Computed values

Compound & System & Method & Remark & Result \\
\hline
on-surface decomposition Al(N(CH$_{3}$)$_{2}$)* → Al* + N(CH$_{3}$)$_{2}$* over Al/Rh-terminated RhAl(110) & - & rev-vdW-DF2 & this method missed its lab check & E$_{a}$ from the adsorbed reactant 1.16 eV \\
Ru (0001), bare & reaction [C3H7O]* + HfCp(NMe2)3 → NMe2* + [C3H7O]Hf(C5H5)(NMe2)2 (HfCp(NMe2)3 = (cyclopentadienyl)tris(dimethylamido)hafnium) at a full inhibitor layer of isopropanol (bound by iPrOH → C3H7O* + ½ H2; 3.8 per nm²), 1.57 nm² cell, gas at 10 Pa & transition-state theory on rev-vdW-DF2//r2SCAN+rVV10 & not checked against measurements; an unconfirmed saddle; the separated products may be too high; with estimated vibrations & log10(net TOF / s⁻¹) at 150 °C, without competing reactions -21.1; log10(net TOF / s⁻¹) at 250 °C, without competing reactions -18.4; log10(net TOF / s⁻¹) at 350 °C, without competing reactions -16.6 \\
HF-mediated Si–N bond breaking with H$_{3}$O⁺ participation in the Si(OH)$_{3}$-N(SiH$_{3}$)$_{2}$ cluster model of SiN_x in aqueous media & 3 further explicit waters, etchant at 1 mol/L, its parts already together, associative path & LC-ωPBE-D3(BJ)/SMD//B3LYP-D4 & this method missed its lab check; the change with temperature is unreliable; ωB97M-V's Si-N barriers are far below those from measured etch rates & log10 of the per-bond transition state theory rate in s⁻¹ at 80 °C with 1 M preformed etchant complex 2.8 \\
non-crystalline In-Ga oxide of metal composition In:Ga = 3:1 & In atom (bonded to 5 O; 3.83 Å from the defect) at an O vacancy holding two H (charge 0; as two H on metals; the missing O was bonded to 1 In and 2 Ga; nearest metals Ga at 1.9 Å, Ga at 2.0 Å, In at 2.3 Å, In at 3.2 Å and Ga at 3.2 Å) & DFT-r2SCAN & such values missed their lab check, which had only other elements; a learned potential made the glass & QCC C_Q for In-115 249 MHz; EFG tensor asymmetry 0.17 \\
Li-rich antiphase boundary on (1 0 1) with displacement vector 1/2[1 -1 0] in L12 Al3Li & - & r2SCAN + Landauer transport & this method missed its lab check on pure metals' clean boundaries & RA product 0.431 fΩ m²; 1 − T̄ (T̄ = mean electron transmission probability) 28.5 %; Landauer–Büttiker conductance per unit area 0.6611 ×10¹⁵ S/m² \\
clean (110)-oriented RuAl surface & surface Al atom (bonded to 6 Ru and 4 Al, and to Br of the adsorbate; 0.1 Å below the adsorbate-free surface's top heavy atom) beside reacted HBr (split into Br (on Al and Ru) and H (on Ru)), coverage 1.00 per nm² & r2SCAN+rVV10 & other products may be lower & minimum bond distance r$_{min}$(Al–Ru) 2.52 angstrom; longest Al-Ru bond distance 2.62 angstrom; smallest bond length d(Al–Al) 2.91 angstrom; d$_{max}$(Al–Al) 2.97 angstrom; Al–Br bond length to the adsorbate 2.72 angstrom \\
amorphous Si$_{3}$N$_{4}$, surface groups: 4.3 NH$_{2}$/nm² + 4.3 NH/nm² & reaction N-[C3H7Cl2Si]* + Ru(EtCp)2 → N-Ru(EtCp)* + [C3H7Cl2Si]EtCp (Ru(EtCp)2 = bis(ethylcyclopentadienyl)ruthenium) at a full inhibitor layer of trichloro(propyl)silane (bound by Si(nPr)Cl3 + H* → SiC3H7Cl2* + HCl; 2.6 per nm²), less one molecule per cell,, 1.16 nm² cell, gas at 10 Pa & transition-state theory on HSE06-D3(BJ)//r2SCAN+rVV10 & not checked against measurements; a spectator ligand has slipped on or left its metal; from a constrained structure, not a true saddle; its edge-sharing tetrahedra may be unusually reactive; one patch of a glass that a learned potential made; the slab has a lower form; with estimated vibrations & log k (base 10, k in s⁻¹) for the surface reaction from the adsorbed state at 250 °C -24.8 \\
fluorine replacing one aluminum atom in the outermost layer of the (110) surface of CoAl terminated by aluminum and cobalt & F relaxes off the site & BEEF-vdW on rescaled rev-vdW-DF2 geometries & the same calculation in rev-vdW-DF2 missed its lab check on pure metals & formation energy of substitutional F on the Al site relative to HF(g) − 1/2 H$_{2}$(g) and Al(s) 1.75 eV; E$_{segr}$ from a like site at 4.1 Å depth to this site (negative if exothermic) -3.61 eV \\
a-InGaZnO$_{4}$ at a low density of 5.24 g/cm³ & In atom (neighbours O at 2.05, 2.08, 2.08 and 2.21 Å; nearest metal Ga at 3.08 Å; 2.44 Å from the defect) at an O vacancy (charge +1; the missing O was bonded to 2 In and 1 Ga; nearest metals Ga at 1.8 Å, In at 2.3 Å, In at 2.4 Å, Ga at 3.2 Å and In at 3.4 Å) & HSE06 on r2SCAN geometries & not checked against measurements; a learned potential made the glass; this method's Ga and In couplings were 30 to 70% too small in two measured radicals; the isotropic part lacks core polarization; this form is never the stable one in HSE06 & isotropic ¹¹⁵In HFCC 143 MHz; principal hyperfine parameter A$_{ii}$ of ¹¹⁵In (smallest in magnitude) 135 MHz; ¹¹⁵In HFCC (intermediate-magnitude principal component) 136 MHz; largest-magnitude principal value of the ¹¹⁵In hyperfine tensor 157 MHz \\
amorphous In-Ga-Zn oxide (In:Ga:Zn = 2:1:1) & Ga atom (bonded to 4 O at 1.83 to 1.90 Å) (the higher in coupling of 2 such), defect-free, quenched sample 7 & DFT-r2SCAN & such values missed their lab check; a learned potential made the glass & NQCC C_Q for Ga-71 19.2 MHz; EFG tensor asymmetry 0.64 \\
amorphous TiO$_{2}$ with 4.1 OH per 100 Å² of surface & reaction [C6H6N]* + Ti(NMe2)4 → NMe2* + [C6H6N]Ti(NMe2)3 (Ti(NMe2)4 = tetrakis(dimethylamido)titanium) at a full inhibitor layer of aniline (bound by aniline + OH* → C6H6N* + H2O; 2.7 per nm²), less one molecule per cell,, 1.46 nm² cell, gas at 10 Pa & transition-state theory on r2SCAN+rVV10 & not checked against measurements; no saddle was found; one patch of a glass that a learned potential made; the products lie above the transition state; with estimated vibrations & log10(net TOF / s⁻¹) at 150 °C, without competing reactions 2.2; log10(net TOF / s⁻¹) at 250 °C, without competing reactions 3.2; log10(net TOF / s⁻¹) at 350 °C, without competing reactions 3.1 \\
wurtzite Al$_{0.75}$Sc$_{0.25}$N containing 8.33 at.% boron relative to total cations & (0001) film at +3% biaxial strain, one quasi-random Al32Sc12B4N48 cell & r2SCAN+rVV10 & - & average Born dynamical charge of Al transverse to the c axis 2.63 e; mean BEC of Al along c 2.82 e; average Born dynamical charge of B transverse to the c axis 2.15 e; mean BEC of B along c 2.61 e; average Born dynamical charge of Sc transverse to the c axis 3.02 e; mean BEC of Sc along c 3.37 e \\